With optB88-vdW//r2SCAN+rVV10, we obtain for the reaction GaCl3 → GaCl2* + Cl* at a full inhibitor layer of butanethiol (bound by BuSH → C4H9S* + ½ H2; 5.9 per nm²), less one molecule per cell, on clean Mo(110) (1.54 nm² of surface per supercell) (remark: not checked against measurements; other bonds change too; the inhibitors move aside, over an unknown barrier) an energy of the adsorbed products relative to the separated reactants of -2.93 eV.

With r2SCAN+rVV10, we obtain for H2O2 adsorbed on bare AlN(10-10) (coverage 1.08 per nm², intact) (remark: at best metastable, as a reacted form is lower in r2SCAN+rVV10) a Q_Bader(adsorbate), net of -0.16 e and a vacuum-level change caused by the adsorbate of -0.14 eV.

With LAK on r2SCAN geometries, we obtain for an O atom (bonded to 2 In and 1 Ga; 3.29 Å from the defect) at interstitial H (charge -1; as a hydroxyl; nearest metals Zn at 2.4 Å, Zn at 2.4 Å, Ga at 2.5 Å, Zn at 2.6 Å and Ga at 2.8 Å) in amorphous phase of In-Ga-Zn-O with 4:2:3 cation stoichiometry (remark: such values missed their lab check; a learned potential made the glass; it may ionize in a larger cell; metals trap two of the electrons, and in HSE06 such forms are almost never as stable as charge +1) a ¹⁷O QCC (C_Q) of 3.73 MHz.

With HSE06 on r2SCAN+rVV10 geometries, we obtain for a freestanding Al2O3 thin film with (100) surfaces and 2 cation layers derived from the bulk θ structure (C2/m) (indices defined for lattice constants 11.8, 2.9, 5.6 Å, nothing adsorbed) (remark: not checked against measurements; the k-mesh can miss a band edge) an IP (average of both sides) of 8.16 eV, an electron affinity averaged over both surfaces of 1.98 eV and a computed bandgap energy (counting any surface states) of 6.2 eV.